ZnSnO₃ (R3m, no. 160), +2.4% biaxial strain in the (0001) plane, other dimensions held by DFT (LDA) → lowest zone-center optical phonon frequency (negative if imaginary) 124.6 1/cm
Al2CS (P3m1) by PET-OMAD-S (machine-learned potential) → lowest zone-center optical phonon frequency (negative if imaginary) 152.2 1/cm
C11b WSi₂, -1.2% biaxial strain in the (001) plane by PET-MAD-S 1.6 (machine-learned potential) → lowest zone-center optical phonon frequency (negative if imaginary) 290.8 1/cm
hexagonal CrSi₂, -2.25% biaxial strain in the (0001) plane, other dimensions held by DFT (PBE) → lowest zone-center optical phonon frequency (negative if imaginary) 207.4 1/cm
Be (P63/mmc), -1.6% biaxial strain in the (0001) plane by optB86b-vdW → lowest zone-center optical phonon frequency (negative if imaginary) 468.4 1/cm
ordered Ca₀.₂₅Ba₀.₇₅O₂ (R-3, no. 148) by SevenNet-l3i5 (machine-learned potential) → lowest zone-center optical phonon frequency (negative if imaginary) 57.48 1/cm
In₂O₃ (P-4m2, no. 115), on the lattice of Gd2O3 by DFT (PBEsol) → lowest zone-center optical phonon frequency (negative if imaginary) -140.1 1/cm
cubic BaZrO₃, +2.4% uniaxial strain along [111], other dimensions held by revPBE → lowest zone-center optical phonon frequency (negative if imaginary) 61.12 1/cm
VSi (Cmmm, no. 65) by DFT (LDA) → lowest zone-center optical phonon frequency (negative if imaginary) -60.02 1/cm
Zr₅CuPb₃ (P6₃/mcm, no. 193) by MACE-MPA-0 (machine-learned potential) → lowest zone-center optical phonon frequency (negative if imaginary) 25.15 1/cm
Cu2GaAlO4 (P-3m1) by DFT (PBEsol) → lowest zone-center optical phonon frequency (negative if imaginary) 60.93 1/cm, mean electronic dielectric constant ε_∞ 5.787, long-wavelength index of refraction (isotropic average) 2.406, Δn (n_e − n_o) -0.320
NbMnN (I-4m2, no. 119) by MACE-MPA-0 (machine-learned potential) → lowest zone-center optical phonon frequency (negative if imaginary) 137.1 1/cm
ordered Cd₀.₅Zn₀.₅S₀.₅Se₀.₅ (Pmm2, no. 25), +0.75% biaxial strain in the (100) plane by MACE-MPA-0 (machine-learned potential) → lowest zone-center optical phonon frequency (negative if imaginary) 57.79 1/cm
ordered Nb₀.₅Ta₀.₅C (P4/mmm, no. 123) by MACE-MPA-0 (machine-learned potential) → lowest zone-center optical phonon frequency (negative if imaginary) 139.9 1/cm
LiHg₅O₃F₅ (R3m, no. 160) by SevenNet-0 (machine-learned potential) → lowest zone-center optical phonon frequency (negative if imaginary) 28.06 1/cm
SiGe (P63/mmc), +2.4% uniaxial strain along [11-20] by PET-OMat-S (machine-learned potential) → lowest zone-center optical phonon frequency (negative if imaginary) 63.78 1/cm